crystal; symmetry; method; result; measured
Ba₄AcAsS₄; I4/m, no. 87; r2SCAN+rVV10; "shear elastic modulus 28 GPa; modulus of elasticity 71 GPa"; -
Ac2O3; P-3m1; r2SCAN+rVV10; "mass per unit volume 9.19 g/cm³; E_coh per atom 6.88 eV atom⁻¹"; density = 9.19 g/cm³ (printed as specific gravity)